Simulation summary

Compound	Space group	System	Functional	Remark	Result
monoclinic zirconia	P2₁/c	nickel dopant on a zirconium site (NiZr), N↑ − N↓ equivalent to 2 μB at q = +2 and 1 μB at q = +1, higher-lying local minimum at q = +1	DD-r²SCAN	the same atoms are lower as another defect; the host itself traps this carrier about as well	trap level Et − Ev (+2/+1) 0.84 eV; trap depth Ec − Et (+2/+1) 5.17 eV
indium gallium zinc oxide	R3m	phosphorus dopant on an oxygen site (PO), Wyckoff 3a site, 3-fold coordinated by Ga, mean neighbour distance 1.91 Å	r²SCAN with HSE06 band edges	a charge may not be stable; an unsure finite-size correction; the host's gap may be too narrow; this method missed its lab check	trap level Et − Ev (+5/+1) 2.14 eV; trap depth Ec − Et (+5/+1) 0.89 eV